Calculations on an O atom (bonded to 2 In, 1 Ga and 1 Zn; 3.39 Å from the defect) (the lower in coupling of 2 such) at an O vacancy (charge 0; the missing O was bonded to 1 In, 1 Ga and 2 Zn; nearest metals In at 1.7 Å, Zn at 1.9 Å, Zn at 2.1 Å, Ga at 2.6 Å and In at 3.3 Å) in am-InGaZnO₄ with HSE06 on r2SCAN geometries (remark: such values missed their lab check; a learned potential made the glass) yield a quadrupole coupling C_Q of ¹⁷O of -2.89 MHz.